[transition-state theory on r²SCAN+rVV10] bare Ru(0001), reaction Hf(NMe2)4 → C8H23HfN4* + H* (by C-H scission; Hf(NMe2)4 = tetrakis(dimethylamido)hafnium) at a full inhibitor layer of chlorotrimethylsilane (bound by SiMe3Cl → SiC3H8Cl* + ½ H2; 1.9 per nm²), 1.57 nm² cell, gas at 10 Pa (remark: not checked against measurements; an unconfirmed saddle; assumes that the H is carried off; other bonds change too; the inhibitors move aside, over an unknown barrier; with estimated vibrations): log₁₀ of the net reaction rate per surface site (s⁻¹) at 150 °C, side reactions ignored = 4.1, log₁₀ of the net reaction rate per surface site (s⁻¹) at 250 °C, side reactions ignored = 4.1, log₁₀ of the net reaction rate per surface site (s⁻¹) at 350 °C, side reactions ignored = 4.0
[transition-state theory on optB88-vdW//r²SCAN+rVV10] bare TiN(100), reaction [C5H9O2]* + Ru(tmm)(CO)3 → [C5H9O2]Ru(tmm)(CO)2* + CO (Ru(tmm)(CO)3 = tricarbonyl(trimethylenemethane)ruthenium) at a full inhibitor layer of pivalic acid (bound by tBuCOOH → C5H9O2* + ½ H2; 3.9 per nm²), 1.78 nm² cell, gas at 10 Pa (remark: not checked against measurements; from a constrained structure, not a true saddle; its electronic state is in doubt; the final products' energy is unknown; the reference layer relaxed to a lower form; with estimated vibrations): log₁₀ of the net reaction rate per surface site (s⁻¹) at 150 °C, side reactions ignored = -104.7, log₁₀ of the net reaction rate per surface site (s⁻¹) at 250 °C, side reactions ignored = -85.1, log₁₀ of the net reaction rate per surface site (s⁻¹) at 350 °C, side reactions ignored = -71.8
[transition-state theory on HSE06-D3(BJ)//r²SCAN+rVV10] amorphous Al2O3 with 7.2 OH/nm², reaction PH3 → PH2* + H* (with the H going to the surface's O), 1.11 nm² periodic slab, gas held at 10 Pa (remark: r2SCAN+rVV10 missed its lab check on sticking probabilities; includes a surface proton's move; one patch of a glass that a learned potential made; other bonds change too; the product can fall back, so it assumes a further step that takes 1 s; the slab has a lower form): log₁₀ of the net reaction rate per surface site (s⁻¹) at 150 °C, side reactions ignored = -12.8, log₁₀ of the net reaction rate per surface site (s⁻¹) at 250 °C, side reactions ignored = -12.4, log₁₀ of the net reaction rate per surface site (s⁻¹) at 350 °C, side reactions ignored = -12.1, log₁₀ of the net reaction rate per surface site (s⁻¹) at 450 °C, side reactions ignored = -11.9
[transition-state theory on optB88-vdW//r²SCAN+rVV10] amorphous HfO2 with 6.7 OH/nm², reaction [C4H10O3Si]H* + HfCp(NMe2)3 → [C4H10O3Si]Hf(C5H5)(NMe2)2* + HNMe2 (HfCp(NMe2)3 = (cyclopentadienyl)tris(dimethylamido)hafnium) at a full inhibitor layer of butyltrihydroxysilane (bound by Si(nBu)(OH)3 + OH* → SiC4H11O3* + H2O; 4.2 per nm²), 1.19 nm² periodic slab, gas held at 10 Pa (remark: not checked against measurements; from a constrained structure, not a true saddle; one patch of a glass that a learned potential made; the reference layer relaxed to a lower form; the separated products may be too high; with estimated vibrations): log₁₀ of the net reaction rate per surface site (s⁻¹) at 150 °C, side reactions ignored = -2.5, log₁₀ of the net reaction rate per surface site (s⁻¹) at 250 °C, side reactions ignored = -3.4, log₁₀ of the net reaction rate per surface site (s⁻¹) at 350 °C, side reactions ignored = -4.0
[transition-state theory on HSE06-D3(BJ)//r²SCAN+rVV10] a-Si3N4 surface bearing 4.3 NH2 groups and 4.3 NH groups per nm², reaction [C2H2N3]* + Ru(tmm)(CO)3 → [C2H2N3]Ru(tmm)(CO)2* + CO (Ru(tmm)(CO)3 = tricarbonyl(trimethylenemethane)ruthenium) at a full inhibitor layer of 1,2,4-triazole (bound by triazole + NH2* → C2H2N3* + NH3; 3.4 per nm²), less one molecule per cell,, 1.16 nm² periodic slab, gas held at 10 Pa (remark: not checked against measurements; from a constrained structure, not a true saddle; its edge-sharing tetrahedra may be unusually reactive; one patch of a glass that a learned potential made; the separated products may be too high; the slab has a lower form; with estimated vibrations): log₁₀ of the net reaction rate per surface site (s⁻¹) at 150 °C, side reactions ignored = -5.0, log₁₀ of the net reaction rate per surface site (s⁻¹) at 250 °C, side reactions ignored = -4.1, log₁₀ of the net reaction rate per surface site (s⁻¹) at 350 °C, side reactions ignored = -3.4
[transition-state theory on r²SCAN+rVV10] bare Cu(111), reaction Hf(NEtMe)4 → C12H31HfN4* + H* (by C-H scission; Hf(NEtMe)4 = tetrakis(ethylmethylamido)hafnium) at a full inhibitor layer of acetylacetone (enol) (bound by Hacac → C5H7O2* + ½ H2; 2.7 per nm²), 1.48 nm² cell, gas at 10 Pa (remark: not checked against measurements; a product has no bond to the surface, and might desorb; assumes that the H is carried off; the inhibitors move aside, over an unknown barrier; with estimated vibrations): log₁₀ of the net reaction rate per surface site (s⁻¹) at 150 °C, side reactions ignored = -10.1, log₁₀ of the net reaction rate per surface site (s⁻¹) at 250 °C, side reactions ignored = -9.0, log₁₀ of the net reaction rate per surface site (s⁻¹) at 350 °C, side reactions ignored = -8.2
[transition-state theory on ωB97M-V//r²SCAN+rVV10] methyl-functionalized amorphous SiO2 (model of SiOCH) with 2.8 Si-CH3/nm² and 1.4 OH/nm², reaction O-[C3H9Si]* + Ru(EtCp)2 → O-Ru(EtCp)* + [C3H9Si]EtCp (Ru(EtCp)2 = bis(ethylcyclopentadienyl)ruthenium) at a full inhibitor layer of (dimethylamino)trimethylsilane (bound by SiMe3(NMe2) + H* → SiC3H9* + C2H7N; 0.7 per nm²), 1.45 nm² periodic slab, gas held at 10 Pa (remark: not checked against measurements; a higher saddle may lie on the way; from a constrained structure, not a true saddle; one patch of a glass that a learned potential made; the slab may have a lower form; with estimated vibrations): log₁₀ of the net reaction rate per surface site (s⁻¹) at 150 °C, side reactions ignored = -39.5, log₁₀ of the net reaction rate per surface site (s⁻¹) at 250 °C, side reactions ignored = -31.6, log₁₀ of the net reaction rate per surface site (s⁻¹) at 350 °C, side reactions ignored = -26.6
[transition-state theory on r²SCAN+rVV10] bare W(110), reaction Ta(NtBu)(NMe2)3 → C10H26N4Ta* + H* (by C-H scission; Ta(NtBu)(NMe2)3 = (tert-butylimido)tris(dimethylamido)tantalum), 1.13 nm² cell, gas at 10 Pa (remark: this method missed its lab check on sticking probabilities; with estimated vibrations): log₁₀ of the net reaction rate per surface site (s⁻¹) at 150 °C, side reactions ignored = 4.1, log₁₀ of the net reaction rate per surface site (s⁻¹) at 250 °C, side reactions ignored = 4.1, log₁₀ of the net reaction rate per surface site (s⁻¹) at 350 °C, side reactions ignored = 4.0, log₁₀ of the net reaction rate per surface site (s⁻¹) at 450 °C, side reactions ignored = 4.0
[transition-state theory on r²SCAN+rVV10] amorphous WO3 with 4.1 OH/nm² (model of the native oxide on W), reaction MoCl5 → MoCl4* + Cl* at a full inhibitor layer of butylphosphonic acid (bound by BuPO3H2 + OH* → PC4H10O3* + H2O; 1.4 per nm²), 1.46 nm² periodic slab, gas held at 10 Pa (remark: not checked against measurements; from a constrained structure, not a true saddle; in the adsorbed product the ligand only bridges to the surface; one patch of a glass that a learned potential made; the product can fall back, so it assumes a further step that takes 1 s; with estimated vibrations): log₁₀ of the net reaction rate per surface site (s⁻¹) at 250 °C, side reactions ignored = -7.4, log₁₀ of the net reaction rate per surface site (s⁻¹) at 400 °C, side reactions ignored = -8.7, log₁₀ of the net reaction rate per surface site (s⁻¹) at 550 °C, side reactions ignored = -9.6
[transition-state theory on optB88-vdW//r²SCAN+rVV10] hydroxylated m-ZrO2(-111) with 4.5 bridging OH/nm², reaction Ru(tmm)(CO)3 → Ru(tmm)(CO)2* + CO (Ru(tmm)(CO)3 = tricarbonyl(trimethylenemethane)ruthenium) at a full inhibitor layer of butanal (bound by butanal + H* → C4H9O*; 3.0 per nm²), less one molecule per cell,, 1.33 nm² periodic slab, gas held at 10 Pa (remark: not checked against measurements; with estimated vibrations): log₁₀ of the net reaction rate per surface site (s⁻¹) at 150 °C, side reactions ignored = -10.2, log₁₀ of the net reaction rate per surface site (s⁻¹) at 250 °C, side reactions ignored = -8.5, log₁₀ of the net reaction rate per surface site (s⁻¹) at 350 °C, side reactions ignored = -7.3
[transition-state theory on optB88-vdW//r²SCAN+rVV10] amorphous Si2N2O surface terminated with 1.7 NH2, 3.4 OH and 3.4 NH groups per nm², reaction O-H* + AsH3 → O-AsH2* + H2, 1.18 nm² periodic slab, gas held at 10 Pa (remark: r2SCAN+rVV10 missed its lab check on sticking probabilities; its edge-sharing tetrahedra may be unusually reactive; one patch of a glass that a learned potential made; the slab has a lower form; with estimated vibrations): log₁₀ of the net reaction rate per surface site (s⁻¹) at 150 °C, side reactions ignored = -22.9, log₁₀ of the net reaction rate per surface site (s⁻¹) at 250 °C, side reactions ignored = -18.4, log₁₀ of the net reaction rate per surface site (s⁻¹) at 350 °C, side reactions ignored = -15.2, log₁₀ of the net reaction rate per surface site (s⁻¹) at 450 °C, side reactions ignored = -13.0
[transition-state theory on r²SCAN+rVV10] Si0.5Ge0.5(100)-(2×1), with one Cl on each dimer atom, reaction Cl* + SiH4 → H* + SiH3Cl, 1.22 nm² cell, gas at 10 Pa (remark: this method missed its lab check on sticking probabilities; one random arrangement of the alloy): log₁₀ of the net reaction rate per surface site (s⁻¹) at 150 °C, side reactions ignored = -13.0, log₁₀ of the net reaction rate per surface site (s⁻¹) at 250 °C, side reactions ignored = -10.1, log₁₀ of the net reaction rate per surface site (s⁻¹) at 350 °C, side reactions ignored = -8.2, log₁₀ of the net reaction rate per surface site (s⁻¹) at 450 °C, side reactions ignored = -6.7
[transition-state theory on rev-vdW-DF2//r²SCAN+rVV10] bare NiSi(010) surface, indexed in Pnma with b as the shortest axis, reaction HfCl4 → HfCl3* + Cl* at a full inhibitor layer of butanethiol (bound by BuSH → C4H9S* + H*; 4.4 per nm²), less one molecule per cell,, 1.13 nm² periodic slab, gas held at 10 Pa (remark: not checked against measurements; a higher saddle may lie on the way; other bonds change too; the product can fall back, so it assumes a further step that takes 1 s; the reference layer relaxed to a lower form; the slab has a lower form; with estimated vibrations): log₁₀ of the net reaction rate per surface site (s⁻¹) at 150 °C, side reactions ignored = -6.9, log₁₀ of the net reaction rate per surface site (s⁻¹) at 250 °C, side reactions ignored = -8.0, log₁₀ of the net reaction rate per surface site (s⁻¹) at 350 °C, side reactions ignored = -8.8
[transition-state theory on optB88-vdW//r²SCAN+rVV10] clean (001) surface of C54-TiSi2, reaction Hf(NMe2)4 → Hf(NMe2)3* + NMe2* (Hf(NMe2)4 = tetrakis(dimethylamido)hafnium) at a full inhibitor layer of acetylacetone (enol) (bound by Hacac → C5H7O2* + H*; 2.6 per nm²), 1.57 nm² periodic slab, gas held at 10 Pa (remark: not checked against measurements; no saddle was found; the product can fall back, so it assumes a further step that takes 1 s; the products lie above the transition state; the slab has a lower form; with estimated vibrations): log₁₀ of the net reaction rate per surface site (s⁻¹) at 150 °C, side reactions ignored = -45.7, log₁₀ of the net reaction rate per surface site (s⁻¹) at 250 °C, side reactions ignored = -40.6, log₁₀ of the net reaction rate per surface site (s⁻¹) at 350 °C, side reactions ignored = -37.1
[transition-state theory on rev-vdW-DF2//r²SCAN+rVV10] model of the native oxide film on cobalt, wurtzite CoO(0001) with bridging OH at a surface density of 5.7 nm⁻², reaction O-H* + Ru(EtCp)2 → O-Ru(EtCp)* + EtCpH (Ru(EtCp)2 = bis(ethylcyclopentadienyl)ruthenium), 1.40 nm² periodic slab, gas held at 10 Pa (remark: this method missed its lab check on sticking probabilities; this method nearly closes the oxide's gap): log₁₀ of the net reaction rate per surface site (s⁻¹) at 150 °C, side reactions ignored = -12.3, log₁₀ of the net reaction rate per surface site (s⁻¹) at 250 °C, side reactions ignored = -10.2, log₁₀ of the net reaction rate per surface site (s⁻¹) at 350 °C, side reactions ignored = -8.7, log₁₀ of the net reaction rate per surface site (s⁻¹) at 450 °C, side reactions ignored = -7.6
[transition-state theory on r²SCAN+rVV10] bare Co(0001) surface, reaction Hf(NMe2)4 → C8H23HfN4* + H* (by C-H scission; Hf(NMe2)4 = tetrakis(dimethylamido)hafnium) at a full inhibitor layer of ethanol (bound by EtOH → C2H5O* + ½ H2; 5.4 per nm²), 1.47 nm² periodic slab, gas held at 10 Pa (remark: not checked against measurements; an unconfirmed saddle; assumes that the H is carried off; the inhibitors move aside, over an unknown barrier; with estimated vibrations): log₁₀ of the net reaction rate per surface site (s⁻¹) at 150 °C, side reactions ignored = -18.9, log₁₀ of the net reaction rate per surface site (s⁻¹) at 250 °C, side reactions ignored = -16.3, log₁₀ of the net reaction rate per surface site (s⁻¹) at 350 °C, side reactions ignored = -14.5